formula  symmetry  case  functional  remark  result
BiYO$_{3}$(001)  Pnma, orthorhombic  terminated by 2 O, with O beneath  r2SCAN  -  change in distance of the outermost O atoms from the slab midplane on relaxation -0.14 angstrom
B20 osmium monosilicide(100)  -  Os-terminated, with Si beneath  r2SCAN  -  change in distance of the outermost Os atoms from the slab midplane on relaxation -0.34 angstrom
graphite (carbon)  P6$_{3}$/mmc, hexagonal  (0001)-oriented surface, C-terminated, with C beneath  r2SCAN+rVV10  -  change in distance of the outermost C atoms from the slab midplane on relaxation 0.02 angstrom
Rh$_{3}$HfB(100)  Pm$\bar{3}$m, cubic  terminated by a half-occupied layer of HfRh, with Rh$_{2}$B beneath  r2SCAN  -  change in distance of the outermost Hf atoms from the slab midplane on relaxation -0.44 angstrom; change in distance of the outermost Rh atoms from the slab midplane on relaxation 0.15 angstrom
Nb$_{4}$ScC$_{4}$(101)  I4/m, tetragonal  Nb-terminated, with C and Nb beneath  r2SCAN  -  change in distance of the outermost Nb atoms from the slab midplane on relaxation -0.17 angstrom
Mg5Rh2  P63/mmc  (10-10) surface, ending in half a plane of Mg over Mg  r2SCAN  -  change in distance of the outermost Mg atoms from the slab midplane on relaxation 0.07 angstrom
VZn$_{2}$BiO$_{6}$(100)  P$\bar{1}$, triclinic  O-terminated, with O and O beneath  r2SCAN  -  change in distance of the outermost O atoms from the slab midplane on relaxation -0.54 angstrom
InPd$_{2}$Ho$_{2}$(110)  P4/mbm, tetragonal  terminated by a half-occupied layer of In, with Ho beneath  r2SCAN  -  change in distance of the outermost In atoms from the slab midplane on relaxation -0.15 angstrom
CsSrF3  Pm-3m  (110) surface, ending in half a plane of F over CsSrF  r2SCAN  -  change in distance of the outermost F atoms from the slab midplane on relaxation -0.74 angstrom
SrZnPF  P4/nmm  (101) surface, ending in P over ZnF  r2SCAN  -  change in distance of the outermost P atoms from the slab midplane on relaxation -0.06 angstrom
Ba$_{7}$TeSe$_{5}$(010)  Cmcm, orthorhombic  Te-terminated, with 2 Se and 2 Ba beneath  r2SCAN+rVV10  -  change in distance of the outermost Te atoms from the slab midplane on relaxation -1.49 angstrom
Ga$_{2}$Rh$_{4}$FeY(112)  P4/mmm, tetragonal  terminated by 2 Rh, with YFeGa$_{2}$ beneath  r2SCAN  -  change in distance of the outermost Rh atoms from the slab midplane on relaxation -0.23 angstrom
Be$_{13}$Tm(100)  Fm$\bar{3}$c, cubic  terminated by a half-occupied layer of Tm, with 2 Be beneath  r2SCAN  -  change in distance of the outermost Tm atoms from the slab midplane on relaxation -0.15 angstrom
ScVO$_{8}$Se$_{2}$(010)  P2$_{1}$/c, monoclinic  O-terminated, with Sc beneath  r2SCAN  -  change in distance of the outermost O atoms from the slab midplane on relaxation -0.07 angstrom
V$_{2}$CaO$_{4}$(130)  C222$_{1}$, orthorhombic  CaO-terminated, with 2 O beneath  r2SCAN+U  -  change in distance of the outermost O atoms from the slab midplane on relaxation 0.15 angstrom; change in distance of the outermost Ca atoms from the slab midplane on relaxation -0.04 angstrom
rubidium dihydrogen phosphite (RbH$_{2}$PO$_{3}$)  P2$_{1}$/c, monoclinic  (100)-oriented surface, H-terminated, with HO, P (out of RbPO), a half-occupied layer of O, RbO (out of RbPO), H and O beneath  r2SCAN  -  change in distance of the outermost H atoms from the slab midplane on relaxation -0.11 angstrom
HfZrN2  P63/mmc  (10-11) surface, ending in half a plane of Hf over Zr  r2SCAN  -  change in distance of the outermost Hf atoms from the slab midplane on relaxation -0.21 angstrom
YCs$_{3}$F$_{6}$(110)  I4/mmm, tetragonal  terminated by a half-occupied layer of Cs, with 2 F beneath  r2SCAN  -  change in distance of the outermost Cs atoms from the slab midplane on relaxation -0.55 angstrom
BaSm2PtO5  P4/mbm  (100) surface, ending in Sm over 2 O  r2SCAN  The ionisation energy lies outside the usual range, so it may be wrong  change in distance of the outermost Sm atoms from the slab midplane on relaxation -0.41 angstrom
InBa$_{3}$O(100)  Pm$\bar{3}$m, cubic  terminated by a half-occupied layer of Ba$_{2}$O, with BaIn beneath  r2SCAN+rVV10  -  change in distance of the outermost O atoms from the slab midplane on relaxation -0.20 angstrom
IrO2  Pa-3  (111) surface, ending in 3 O over O  r2SCAN  -  change in distance of the outermost O atoms from the slab midplane on relaxation -0.05 angstrom
antimony triselenide (Sb$_{2}$Se$_{3}$)  C2/m, monoclinic  (100)-oriented surface, Se-terminated, with Sb beneath  r2SCAN+rVV10  -  change in distance of the outermost Se atoms from the slab midplane on relaxation 0.02 angstrom
ZrGeO4  I41/amd  (110) surface, ending in 2 O over ZrGe  r2SCAN  -  change in distance of the outermost O atoms from the slab midplane on relaxation 0.08 angstrom
Pd$_{2}$Y$_{3}$Si$_{3}$(100)  Cmcm, orthorhombic  Pd2Y3Si3-terminated, with Pd2Y3Si3 beneath  r2SCAN  -  change in distance of the outermost Pd atoms from the slab midplane on relaxation -0.14 angstrom
ZnCaO$_{2}$(010)  Pna2$_{1}$, orthorhombic  O-terminated, with CaZn, O, O and CaZnO beneath  r2SCAN  -  change in distance of the outermost O atoms from the slab midplane on relaxation -0.02 angstrom
aluminum (Al)  Im$\bar{3}$m, cubic  (111)-oriented surface, Al-terminated, with Al beneath  r2SCAN  -  change in distance of the outermost Al atoms from the slab midplane on relaxation -0.20 angstrom
BaCaV2O7  Pnma  (001) surface, ending in O over O and O  r2SCAN  -  change in distance of the outermost O atoms from the slab midplane on relaxation 0.02 angstrom
AlFeCo$_{2}$(110)  P4/mmm, tetragonal  AlFeCo2-terminated, with AlFeCo2 beneath  r2SCAN  -  change in distance of the outermost Co atoms from the slab midplane on relaxation -0.03 angstrom; change in distance of the outermost Fe atoms from the slab midplane on relaxation -0.05 angstrom; change in distance of the outermost Al atoms from the slab midplane on relaxation 0.06 angstrom
Ir$_{2}$Y$_{5}$O$_{12}$(11$\bar{2}$)  C2/m, monoclinic  O-terminated, with IrO$_{4}$ beneath  r2SCAN  -  change in distance of the outermost O atoms from the slab midplane on relaxation 0.01 angstrom
Y$_{6}$BSe$_{3}$S$_{2}$(131)  C2/m, monoclinic  Y-terminated, with Y$_{4}$BSe$_{3}$S$_{2}$ beneath  r2SCAN  -  change in distance of the outermost Y atoms from the slab midplane on relaxation -0.37 angstrom
C15 Fe$_{2}$Gd(110)  Fd$\bar{3}$m, cubic  terminated by a half-occupied layer of Fe, with GdFe beneath  r2SCAN  -  change in distance of the outermost Fe atoms from the slab midplane on relaxation -0.24 angstrom
Cd$_{2}$HgO$_{3}$(110)  Imm2, orthorhombic  terminated by a half-occupied layer of Hg, with O beneath  r2SCAN  -  change in distance of the outermost Hg atoms from the slab midplane on relaxation -1.13 angstrom